Simulation summary

RPBE gives the (0001) facet of Fe6HfGe6 in #191 (remark: on (0001), next to Fe) a RPBE dissociative adsorption energy of H2 (adjacent fragments) of -0.67 eV. RPBE gives the (0001) facet of AlB2-type zirconium diboride in #191 (remark: on the Zr side of (0001), next to Zr) a RPBE dissociative adsorption energy of H2 (adjacent fragments) of -1.98 eV. RPBE gives the (001) facet of SnScO in #129 (remark: on the Sc side of (001), next to Sc) a RPBE dissociative adsorption energy of H2 (adjacent fragments) of -0.48 eV. RPBE gives the (110) surface of Y4C5 in Pbam (remark: on (110), next to Y) a RPBE dissociative adsorption energy of H2 (adjacent fragments) of -2.33 eV. RPBE predicts that the (111) surface of TmPt2Cu in P4/mmm (remark: on (111), next to Pt) has a RPBE dissociative adsorption energy of H2 (adjacent fragments) of -0.68 eV. RPBE gives the (110) facet of NiGeAs in #31 (remark: on (110), next to As and Ni) a RPBE dissociative adsorption energy of H2 (adjacent fragments) of 0.64 eV. RPBE gives the (001) facet of NiMg2Sc in #139 (remark: on the ScMg side of (001), next to Mg and Sc) a RPBE dissociative adsorption energy of H2 (adjacent fragments) of -0.71 eV. RPBE predicts that the (100) surface of LaIr4B4 in P42/n (remark: on (100), next to Ir and La) has a RPBE dissociative adsorption energy of H2 (adjacent fragments) of -0.59 eV. RPBE predicts that the (102) facet of Cu3Y2Si in #25 (remark: on the Cu side of (102), next to Cu and Y) has a RPBE dissociative adsorption energy of H2 (adjacent fragments) of -0.71 eV.